DFT results

With GGA-PBEsol, we obtain for tetragonal LuMgPdIn4 [P4/mmm, no. 123] a resistivity at 300 K of 12.1 μΩ cm.
With r²SCAN+rVV10, we obtain for SnS2O6F2 [P21/c] (remark: without LO-TO splitting) a highest zone-center phonon of 1332 cm-1.
With r2SCAN meta-GGA, we obtain for WMoO6 [Pc] (remark: without LO-TO splitting) a highest zone-center phonon of 1046 cm-1.
With r2SCAN meta-GGA, we obtain for tetragonal HgNbO3 [I4122, no. 98] a formation energy of -2.15 eV/atom.
Calculations on tetragonal BaPd2In2 [P4/nmm, no. 129] (wavelength: 532, thickness: 10) with PBEsol, from the optical spectrum yield a plasma energy of the free electrons of 4.42 eV.
Calculations on tetragonal Th2Te5 [I4/mmm, no. 139] with r²SCAN+rVV10, for the best-conducting or the mean polarisation yield an energy of the lowest plasmon for the best-conducting or the mean polarisation of 1.48 eV.
With r²SCAN+rVV10, we obtain for BiAsTeS2 [R3m] a calculated band gap of 0.74 eV.
With HSE06 hybrid DFT, we obtain for Pb3O2(CO3) [Pna21] a calculated band gap of 3.52 eV.
With Boltzmann equation in r²SCAN+rVV10, with Ag's mass set to 63.5, we obtain for hexagonal La3AgSiSe7 [P63, no. 173] (temperature: 300, mass of: Ag, mass: 63.5) a share of the lattice thermal conductivity that is tunnelling between modes at 300 K by the Boltzmann equation in r2SCAN, with one element's mass changed of 11 %, a share of the heat-carrying phonons' scattering that is by four-phonon collisions at 300 K by the Boltzmann equation in r2SCAN, with one element's mass changed of 6 % and a free path beyond which half of the heat is carried at 300 K by the Boltzmann equation in r2SCAN, with one element's mass changed of 28.7 nm.
Calculations on rhombohedral ZnSb2Br2 [R-3m, no. 166] with r²SCAN with independent particles and rev-vdW-DF2's gap, where absorption reaches 1 per μm (remark: 1.00 eV above the gap) yield a photon energy at which absorption reaches 1 per μm of 1.07 eV.
Calculations on monoclinic ZrSeS2 [P21/m, no. 11] with r²SCAN+rVV10 yield a lowest optical vibration at Γ of 65 cm⁻¹ and a highest vibration at Γ, with the longitudinal shift of 423 cm⁻¹.
With r²SCAN with independent particles and HSE06's gap, at 589 nm, we obtain for NaCa4Ta3S12 [I-42d] a birefringence at 589 nm, if that lies below the direct gap of 0.074 and a refractive index at 589 nm, if that lies below the direct gap of 2.37.